First-principles data

DFT (r2SCAN) predicts that TaVN2 (P-6m2) has a ρ of 11.10 g/cc, an energy above the convex hull of competing phases of 70 meV/atom, a cohesive energy per atom of 6.84 eV atom⁻¹ and a density of states at the Fermi level of 0.05 per eV per atom. DFT (r2SCAN) predicts that Sr4Ga6O12Te (I-43m) has a ρ of 4.06 g/cc, an energy above the convex hull of competing phases of 33 meV/atom and a cohesive energy per atom of 5.02 eV atom⁻¹. DFT (r2SCAN) gives Sm3Cu2O6 (I4/mmm) a ρ of 7.89 g/cc, an energy above the convex hull of competing phases of 49 meV/atom and a density of states at the Fermi level of 0.09 per eV per atom. DFT (r2SCAN) predicts that orthorhombic inverse perovskite Ca3SiO (Pnma) has a ρ of 2.63 g/cc, an energy above the convex hull of competing phases of -26 meV/atom and a cohesive energy per atom of 4.39 eV atom⁻¹. r2SCAN+rVV10 gives MgAlAsSe (Pmn21) a ρ of 3.50 g/cc, an energy above the convex hull of competing phases of 61 meV/atom and a cohesive energy per atom of 3.81 eV atom⁻¹. DFT (r2SCAN) predicts that Bi4CuSnIr7Te3Se8 (R3) has a ρ of 11.10 g/cc, an energy above the convex hull of competing phases of 28 meV/atom and a cohesive energy per atom of 4.22 eV atom⁻¹. r2SCAN+rVV10 predicts that Cu3ZrTeI5 (P31) has a ρ of 5.57 g/cc, an energy above the convex hull of competing phases of 55 meV/atom and a cohesive energy per atom of 3.35 eV atom⁻¹. DFT (r2SCAN) gives LiGa2AsS2 (I-4m2) a ρ of 3.78 g/cc, an energy above the convex hull of competing phases of 42 meV/atom and a cohesive energy per atom of 3.58 eV atom⁻¹. r2SCAN+rVV10 gives CaGaSiAs3 (Cc) a ρ of 4.03 g/cc, an energy above the convex hull of competing phases of 134 meV/atom and a cohesive energy per atom of 3.74 eV atom⁻¹. DFT (r2SCAN) gives CuB6Se2 (Aea2) a ρ of 4.21 g/cc, an energy above the convex hull of competing phases of -63 meV/atom and a cohesive energy per atom of 5.34 eV atom⁻¹. DFT (r2SCAN) predicts that Hf3C2N (P-3m1) has a ρ of 12.99 g/cc, an energy above the convex hull of competing phases of 15 meV/atom, a cohesive energy per atom of 7.93 eV atom⁻¹ and a density of states at the Fermi level of 0.15 per eV per atom. r2SCAN+rVV10 gives Ag2Ti2VO6(PO4) (P21) a ρ of 4.78 g/cc, an energy above the convex hull of competing phases of 25 meV/atom and a cohesive energy per atom of 5.73 eV atom⁻¹.